DFT results

Within r2SCAN ΔSCF on r2SCAN+rVV10 geometries, a Si atom (in SiH2; bonded to 2 H, and to 2 Si and Ni of the surface) of reacted SiH3 (split into SiH2 (on Ni and Si) and H (on Si)) on bare NiSi(010), in the setting Pnma, whose b is the shortest axis (coverage 0.89 per nm²) (remark: not checked against measurements; the thin slab distorts; the surface is metastable, as it has a lower form; other products may be lower) is found to have a Si 2p3/2 binding energy shift relative to Si bonded to 4 H in gas-phase SiH₄, with the work function of the adsorbate-free surface added of -2.93 eV, a Si 2p3/2 binding-energy shift excluding final-state relaxation, with the pre-adsorption surface work function added (reference: Si bonded to 4 H in gas-phase SiH₄) of 0.84 eV and a core-hole screening part of ΔE_B(Si 2p3/2) relative to Si coordinated by 4 H in SiH₄(g), with the adsorbate-free work function Φ added of -3.77 eV.
A Si atom (in F3Si; bonded to 3 F, and to O of the surface) of reacted SiF4 (split into F3Si (on O) and F (on Mo)) on Mo(110), with half a layer of O in threefold hollows (2×1) (coverage 0.89 per nm²) was studied in r2SCAN ΔSCF on r2SCAN+rVV10 geometries (remark: not checked against measurements; other products may be lower), where its Si 2p3/2 binding energy shift relative to Si bonded to 4 F in gas-phase SiF₄, with the work function of the adsorbate-free surface added equals -2.68 eV, its Si 2p3/2 binding-energy shift excluding final-state relaxation, with the pre-adsorption surface work function added (reference: Si bonded to 4 F in gas-phase SiF₄) equals -0.14 eV and its core-hole screening part of ΔE_B(Si 2p3/2) relative to Si coordinated by 4 F in SiF₄(g), with the adsorbate-free work function Φ added equals -2.54 eV.
A Si atom (in C2H8NSi; bonded to 2 H and N, and to O of the surface) of the adsorbed product of the step O-SiH2(NEt2)* → O-SiH2(NHEt)* + CH2=CH2 (earlier: SiH2(NEt2)2 binds at O-H and loses NEt2 as HNEt2) on (101) surface of α-cristobalite SiO₂ with a single-silanol density of 4.9 nm⁻² (0.61 nm⁻² coverage) was studied in HSE06 ΔSCF on r2SCAN+rVV10 geometries (remark: not checked against measurements; the product may have lower forms), where its core-level Si 2p3/2 binding-energy shift (relative to Si bonded to 2 H and 2 N in gaseous SiH2(NEt2)2) equals 1.36 eV.
Within r2SCAN ΔSCF on r2SCAN+rVV10 geometries, a Si atom (in C8H20N2Si; bonded to 2 N, and to 2 Ru of the surface) of reacted SiH2(NHtBu)2 (split into C8H21N2Si (on Ru) and H (on Ru)) on adsorbate-free Ru(0001) (0.63 nm⁻² coverage) (remark: not checked against measurements; other products may be lower) is found to have a core-level Si 2p3/2 binding-energy shift (relative to Si bonded to 2 H and 2 N in gaseous SiH2(NHtBu)2, after adding the adsorbate-free surface's work function) of -1.05 eV, an initial-state part of the Si 2p3/2 shift (relative to Si bonded to 2 H and 2 N in gaseous SiH2(NHtBu)2, after adding the adsorbate-free surface's work function) of 1.94 eV and a final-state (screening) part of the Si 2p3/2 shift (relative to Si bonded to 2 H and 2 N in gaseous SiH2(NHtBu)2, after adding the adsorbate-free surface's work function) of -2.99 eV.
Within RPBE ΔSCF on r2SCAN+rVV10 geometries, a Si atom (in Cl2HSi; bonded to H and 2 Cl, and to Ti of the surface) of reacted SiHCl3 (split into Cl2HSi (on Ti) and Cl (on Ti)) on bare TiN(100) (coverage 0.86 per nm²) (remark: not checked against measurements; other products may be lower) is found to have a Si 2p3/2 core-level shift relative to Si bonded to H and 3 Cl in gas-phase SiHCl₃, with the work function of the adsorbate-free surface added of -5.58 eV.
A Si atom (in Br3Si; bonded to 3 Br, and to Ni of the surface) of reacted SiBr4 (split into Br3Si (on Al and Ni) and Br (on Al and Ni)) on clean NiAl(110) (1.08 nm⁻² coverage) was studied in RPBE ΔSCF on r2SCAN+rVV10 geometries (remark: not checked against measurements; other products may be lower), where its Si 2p3/2 binding energy shift relative to Si bonded to 4 Br in gas-phase SiBr₄, with the work function of the adsorbate-free surface added equals -3.45 eV.
A Si atom (bonded to 2 N and 2 C) of intact adsorbed SiMe2(NMe2)2 on hydroxylated monoclinic ZrO2(-111), with 4.5 bridging OH per nm² (coverage 0.75 per nm²) was studied in PBEsol ΔSCF on r2SCAN+rVV10 geometries (remark: not checked against measurements; a bond of the surface opens), where its Si 2p3/2 BE shift vs. Si bonded to 2 N and 2 C in Me2Si(NMe2)2(g) equals 0.29 eV.
Within HSE06 ΔSCF on r2SCAN+rVV10 geometries, a Si atom (bonded to 3 Cl and Si, and to Si of the surface) of intact adsorbed Si2Cl6 on bare Si(100), with buckled dimers (p(2×2)) (coverage 0.85 per nm²) (remark: not checked against measurements; at best metastable, as a reacted form is lower) is found to have a Si 2p3/2 core-level shift with respect to Si bound to 3 Cl and another Si in gaseous Si₂Cl₆ of -2.39 eV.
A Si atom (bonded to 3 O and C, and to O of the surface) of intact adsorbed Si(nPr)(OMe)3 on hydroxylated monoclinic HfO₂(1̄11) surface (2.3 terminal OH/nm², 2.3 bridging OH/nm²) (0.76 nm⁻² coverage) was studied in HSE06 ΔSCF on r2SCAN+rVV10 geometries (remark: not checked against measurements), where its core-level Si 2p3/2 binding-energy shift (relative to Si bonded to 3 O and C in gaseous Si(nPr)(OMe)3) equals -0.03 eV.
A Si atom (in Cl5Si2; bonded to 2 Cl and Si, and to O of the surface) of reacted Si2Cl6 (split into Cl5Si2 (on O) and Cl (on Ga)) on amorphous InGaZnO4 with 6.9 OH per nm² (coverage 0.86 per nm²) was studied in PBEsol ΔSCF on r2SCAN+rVV10 geometries (remark: not checked against measurements; one small patch, and a learned potential made the glass; the surface is metastable, as it has a lower form; other products may be lower), where its Si 2p3/2 core-level shift with respect to Si bound to 3 Cl and another Si in gaseous Si₂Cl₆ equals -1.80 eV.
Within PBEsol ΔSCF on r2SCAN+rVV10 geometries, a Si atom (bonded to 2 H and 2 Cl, and to O of the surface) of intact adsorbed SiH2Cl2 on amorphous Al₂O₃ with 7.2 OH groups/nm² (0.90 nm⁻² coverage) (remark: not checked against measurements; one small patch, and a learned potential made the glass; the surface is metastable, as it has a lower form; a bond of the surface opens) is found to have a Si 2p3/2 CLS (reference: Si bonded to 2 H and 2 Cl in SiH₂Cl₂ gas) of -1.56 eV.
A Si atom (in ClSi; bonded to Cl, and to 3 W of the surface) of the adsorbed product of the step SiH2Cl2 → SiH2Cl* + Cl* on adsorbate-free W(110) (0.88 nm⁻² coverage) was studied in r2SCAN ΔSCF on r2SCAN+rVV10 geometries (remark: not checked against measurements; the product may have lower forms), where its Si 2p3/2 XPS chemical shift vs. Si bonded to 2 H and 2 Cl in SiH₂Cl₂ vapor with the adsorbate-free surface's work function added equals -3.50 eV, its Si 2p3/2 initial-state CLS (vs. Si bonded to 2 H and 2 Cl in gas-phase SiH₂Cl₂, adsorbate-free surface work function added) equals 0.02 eV and its final-state (screening) part of the Si 2p3/2 shift (relative to Si bonded to 2 H and 2 Cl in gaseous SiH2Cl2, after adding the adsorbate-free surface's work function) equals -3.52 eV.